{"formula": "Sn2Si2CGe3", "sg": "R3m", "case": "-3% biaxial strain in the (0001) plane", "xc": "GGA-PBEsol", "volume per atom [Å^3/atom]": 20.5}
{"formula": "Zn3PbTe4", "sg": "P63mc", "xc": "GGA-PBEsol", "elastic constant C33 [GPa]": 63.22, "elastic constant C44 [GPa]": 0.81}
{"formula": "LaB2C2", "sg": "P4/mbm", "case": "+1.5% uniaxial strain along [110], other dimensions held", "xc": "GGA-PBEsol", "avg. NN distance rNN [Å]": 1.797, "shortest center-to-vertex distance in the La coordination polyhedron [Å]": 2.813, "longest La–neighbour distance in the first coordination sphere [Å]": 2.880}
{"formula": "I-AuBr", "case": "+3% biaxial strain in the (001) plane, other dimensions held", "xc": "PBE+D3(BJ)", "harmonic average of the effective mass of holes over crystal directions [m0]": 0.524, "energy relative to the unstrained structure [meV atom⁻¹]": 4.352, "mean in-plane stress (negative in compression) [GPa]": 0.824}
{"formula": "CsCrCl3", "sg": "P63/mmc", "xc": "GGA-PBE", "calculated band gap Eg [eV]": 0.00}
{"formula": "Fe3Ni6GeSi2", "sg": "P-3m1", "xc": "AM05", "remark": "doubtful: it includes the strain energy of another functional's geometry", "formation energy [eV per atom]": -0.30}
{"formula": "ordered ZnS0.25Te0.5Se0.25", "sg": "Pmm2", "xc": "MACE-MPA-0 (machine-learned potential)", "compression modulus [GPa]": 51}
{"formula": "joegoldsteinite (MnCr2S4)", "xc": "r2SCAN meta-GGA", "remark": "not the ground state", "theoretical density [g cm⁻³]": 3.671, "avg. NN distance rNN [Å]": 2.398, "unit-cell parameter a [Å]": 10.13, "mean bond length between the Mn site and its 4 nearest neighbours [Å]": 2.387, "measured": "a = 10.11 Å (spinel)"}
{"formula": "CoPtNi2", "sg": "C2/m", "xc": "GGA-PBEsol", "volume per atom [Å^3/atom]": 11.8}
{"formula": "NiCuAl4", "sg": "P4/mmm", "xc": "GGA-PBEsol", "theoretical density [g cm⁻³]": 4.151, "avg. NN distance rNN [Å]": 2.452, "unit-cell parameter a [Å]": 4.093, "c [Å]": 5.497, "mean bond length between the Ni site and its 10 nearest neighbours [Å]": 2.506}
{"formula": "rocksalt BaTe", "sg": "Fm-3m", "xc": "HSE06 hybrid DFT", "calculated direct band gap [eV]": 2.560}
{"formula": "Pt2AuSn", "sg": "Fm-3m", "xc": "GGA-PBE", "volume per atom [Å^3/atom]": 17.6}